DFT results

| compound | space group | system | theory | remark | result |
|---|---|---|---|---|---|
| clean Si(111)-2×2 with adatoms | - | reaction SiHCl3(g) → SiCl3* + H* (dissociative adsorption; SiCl3 goes to the Si rest atom and H to the Si adatom) at an adatom and the nearest rest atom (bare Si and bare Si), 1.54 nm² cell | r²SCAN+rVV10 | - | length of the new Si-Si bond in the product 2.34 Å; final-state H–Si bond length (new bond) 1.50 Å |
| Ru | P63/mmc | Sc on Ru's site | r²SCAN + defect scattering theory | - | Tr(Δρ0)/(3c) (c → 0) 5.56 μΩ cm per at.%; a-axis residual resistivity per atomic percent in the dilute limit 5.95 μΩ cm per at.%; c-axis residual resistivity per atomic percent in the dilute limit 4.77 μΩ cm per at.% |
| Ti on the Ni site at the (110) twin boundary in MnP-type NiSi | - | 1.47 solute atoms per nm² | r2SCAN | - | minimum Ti–Si separation 2.42 Å; minimum Ti–Ni separation 2.52 Å; titanium solute charge by Bader partitioning 1.28 e; additional expansion perpendicular to the boundary plane vs. the clean boundary 0.09 Å |
| Bi-doped polar orthorhombic ZrO₂ (Pca2₁) with Bi on 6.25% of cation sites and charge-compensating vacancies on 1.56% of O sites | - | stress-free, one quasi-random Zr30Bi2O63 cell, lowest unconstrained path found for polarization reversal in 32 formula units | HSE06 on r²SCAN+rVV10 geometries | not checked against measurements | energy barrier for polarization reversal 32.4 meV per formula unit |
| aqueous reaction H14F2Si10 (SMILES F[Si]1(F)[SiH]2[SiH2][SiH]3[SiH2][SiH]([SiH2]2)[SiH2][SiH]1[SiH2]3) + H2O → H16F2OSi10 (SMILES O[Si](F)(F)[SiH]1[SiH2][SiH]2[SiH2][SiH2][SiH2][SiH]([SiH2]2)[SiH2]1) | - | undissociated molecules at 1 mol/L in pure water, no explicit solvent | LC-ωPBE-D3(BJ)/SMD//B3LYP-D4 | checked against only a few measurements | ΔG of reaction (25 °C) -68.6 kJ/mol |
| unsupported (101) nanosheet comprising 6 cationic layers of t-HfO₂ (P42/nmc) | - | indexed on a 3.6 × 3.6 × 5.2 Å cell, 1×2 cell, bare, doped with 2 Al for Hf and 1 O vacancy per 89 Å² cell, dopants in the outermost cation layer | PBEsol on r²SCAN+rVV10 geometries | the same calculation in r2SCAN+rVV10 missed its lab check; the doped film is only metastable with the dopants in the middle | dopant segregation energy referenced to the central layers of the film (negative values favour segregation) -0.418 eV per Al |
| amorphous-phase Si₂N₂O | - | reaction Si-O + HCl → Si-Cl + H-O of one molecule with one Si-O bond, mean over 2 typical bonds | r²SCAN+rVV10 | barely checked against measurements; a learned potential made the glass; probably about 0.2 eV too low, to judge by coupled cluster on molecules; many such bonds gave no path; the molecule may have easier ways to react; at some sites the attacked bond doesn't fully break | transition-state energy relative to the gas-phase molecule and pristine glass 3.08 eV; activation barrier ΔE‡ referenced to the molecule's most stable precursor state at the bond 2.12 eV |
| Cl on O's site in amorphous InGaZnO4 of low density (4.75 g/cm³) | - | Fermi level at the conduction band minimum, against ½Cl2 and ½O2 | HISS | a learned potential made the glass; not checked against measurements | formation energy spread (1σ) over sites at charge +1 0.44 eV |
| gaseous RhCp(chd) | - | name: (1,3-cyclohexadiene)(cyclopentadienyl)rhodium | binary-encounter-Bethe (BEB) theory on Hartree-Fock orbitals with an ωB97M-V threshold | not checked against measurements; Hartree-Fock's electronic state may differ from DFT's | total ionisation cross section σ_ion for 50 eV electrons 28.4 Å²; total ionisation cross section σ_ion for 70 eV electrons 30.1 Å²; total ionisation cross section σ_ion for 100 eV electrons 29.4 Å²; total ionisation cross section σ_ion for 200 eV electrons 23.5 Å²; total ionisation cross section σ_ion for 500 eV electrons 13.9 Å²; total ionisation cross section σ_ion for 1000 eV electrons 8.45 Å² |
| clean molybdenum (110) surface | - | reaction [C2H5O]* + HfCl4 → Cl* + [C2H5O]HfCl3 at a full inhibitor layer of ethanol (bound by EtOH → C2H5O* + ½ H2; 5.9 per nm²), 1.54 nm² cell | rev-vdW-DF2//r²SCAN+rVV10 | not checked against measurements; the top may be a constrained point on the way into the layer | apparent activation energy relative to the separated reactants 0.58 eV |
| nitrided SiO₂ film on a 4H-SiC(112̄0) substrate | - | Si dangling bond (backed by two C and one N) (charge -1; 0.4 Å into the 4H-SiC from the interface; nearest its centre are Si at 0.0 Å, N at 1.9 Å and C at 2.1 Å) in a stack | PBEsol on HSE06 geometries | atoms' shifts narrowly missed their lab check; one small model of the interface | defect-induced initial-state ΔEB(O 1s) for one atom at a distance of 3.6 Å from the defect center -0.44 eV |
| β-Ga2O3 | C2/m | Li on Ga's site, tetrahedral Ga site, charge -2, no free-carrier scattering, 1e20 defects/cm³ | r²SCAN + T-matrix and Boltzmann transport | this method missed its lab check on dopants that give free carriers; the defect's scattering is probably a little low; the change in the bonds probably reaches beyond the atoms calculated | average phonon-defect scattering rate at 1.5 THz due to force-constant changes only 1.5 ns⁻¹; average phonon-defect scattering rate at 2 THz due to force-constant changes only 5.9 ns⁻¹; average phonon-defect scattering rate at 3 THz due to force-constant changes only 32 ns⁻¹; average phonon-defect scattering rate at 4 THz due to force-constant changes only 83 ns⁻¹; average phonon-defect scattering rate at 6 THz due to force-constant changes only 92 ns⁻¹ |
| gas-phase dissociative ionization e⁻ + RhCp(CO)(PMe3) → RhCp(CO) + PMe3⁺ + 2 e⁻ | - | - | r²SCAN-D4//ωB97X-D3(BJ) | not checked against measurements; a ground state's spin is unsure | thermochemical threshold at 0 K 10.24 eV |
| gas-phase reaction Ru(C2H5)Cp(CO) + SiF(OH)(OSiH3)2 → RuH(OSiF(OSiH3)2)(C2H5)Cp(CO) | - | second reactant: a molecular model of a silanol beside a fluoride; surface modeled: silica | ωB97M-V//ωB97X-D3(BJ) | - | Eckart tunnelling correction κ for the highest-energy TS at 100 °C 2.5; Eckart tunnelling correction κ for the highest-energy TS at 200 °C 1.7; Eckart tunnelling correction κ for the highest-energy TS at 300 °C 1.5; Eckart tunnelling correction κ for the highest-energy TS at 400 °C 1.3 |
| Al₃Sc | Pm3̄m | interstitial Cl diffusion | RPBE on rescaled r²SCAN geometries | not checked against measurements | Em (3D diffusion, without ZPE) 0.48 eV; activation energy for three-dimensional migration including r2SCAN zero-point energy 0.49 eV |
| gaseous tris(ethylcyclopentadienyl)yttrium (Y(EtCp)3) | - | C atom (bonded to H, 2 C and Y; C-C 1.41 Å, C-Y 2.73 Å; one of 6 alike), isolated molecule | RPBE ΔSCF on r²SCAN+rVV10 geometries | its lab check passed, but lacked some of these elements | EB(C 1s) (E_vac = 0, calibrated to one experimental line) 289.15 eV; C 1s BE shift from C with 4 bonded H neighbors in CH₄ vapor -1.69 eV |